First-principles data

| crystal | system | method | remark | result |
|---|---|---|---|---|
| Ru(PF₃)₅(g) → Ru(s) + 5 PF₃(g) | - | RPBE//rev-vdW-DF2 | this method missed its lab check, putting depositions too far uphill | E_elec(products) − E_elec(reactants) 1.59 eV; Δ_rG at 200 °C, p_i = 1 bar for every gas -1.87 eV; Δ_rG at 300 °C, p_i = 1 bar for every gas -2.52 eV; Δ_rG at 400 °C, p_i = 1 bar for every gas -3.15 eV |
| RP-phase Sr₃Hf₂O₇ | (001) film at 0% biaxial strain, space group Cmc21 | r2SCAN+rVV10 | not checked against measurements | average Sr bond length 2.637 angstrom; shortest nearest-neighbour bond length at Sr sites 2.430 angstrom; effective coordination number of Sr 7; largest Sr displacement magnitude u_max from ideal positions 0.18 angstrom; average Hf bond length 2.076 angstrom; shortest nearest-neighbour bond length at Hf sites 2.064 angstrom |
| wz-Al₀.₇₅Sc₀.₂₅N:Zn,Zr with 4.17% Zn and 4.17% Zr as percentages of all cation sites | stress-free, one quasi-random Al32Sc12Zr2Zn2N48 cell | r²SCAN | - | c-axis longitudinal speed of sound under open-circuit conditions 8.81 km s⁻¹ |
| monoclinic HfO2(010) between TiN(001) electrodes with 3.7 more O per nm² | mean line of the regular N atoms inside the electrode in a stack | PBEsol ΔSCF on r2SCAN geometries | one small model of the interface | BE(N 1s) from the Fermi level after calibration against a single measured line 397.37 eV |
| 5-layer stack of WSe2 in AbA CaC BcB CaC AbA stacking | sites lettered from the bottom, anions in capitals | rev-vdW-DF2 | not checked against measurements | computed bandgap energy 1.06 eV |
| gas-phase dissociative electron attachment e⁻ + Sn(OEt) → Sn + OEt⁻ | - | ωB97M-V//ωB97X-D3(BJ) | not checked against measurements; an atom's spin-orbit lowering may be too small | 0 K thermochemical threshold energy 1.53 eV |
| bare buckled-dimer Si(100)-p(2×2) surface | band of the antisymmetric C-H stretch of CH3 bonded to N (mixed with the antisymmetric C-H stretch of CH3 bonded to C; the higher in wavenumber of 2 such; 6 modes per cell) at the reacting site after the step Hf(NEtMe)4 → Hf(NEtMe)3* + NEtMe*, 1.2 nm² cell | r2SCAN+rVV10 | the product may have lower forms | d_avg of the bonds involved in the stretching mode 1.095 angstrom; axial component of the bond's Cartesian interatomic force constant 29.1 eV/Å²; relative weight of the specified vibration in the band 79 % |
| F + Bi system (two neutral atoms in free space) | lowest electronic state found, relative to the separate atoms | scalar-relativistic LDA | not checked against measurements; lacks spin-orbit coupling, which matters here | interatomic potential at 0.9 Å 145.5 eV; interatomic potential at 1 Å 90.52 eV; interatomic potential at 1.1 Å 54.29 eV; interatomic potential at 1.2 Å 31.14 eV; interatomic potential at 1.3 Å 16.54 eV; interatomic potential at 1.4 Å 7.455 eV |